Simulation summary

At the DFT (PBEsol) level, a neutral Fe-on-Mn antisite (4-fold site) in FeMn2S4 (space group Cm) (28-atom cell) shows an average displacement of first-nearest-neighbor atoms away from the defect site of -0.105 Å and a largest displacement of a host atom of 0.329 Å.
At the r2SCAN meta-GGA level, Ag substituting for Al (4-fold site) in Ca2Al2O5 (space group Ima2) (1 in 8) (remark: doubtful) shows a total spin moment per cell of 0.134 μB and a largest on-site spin moment of 0.023 μB.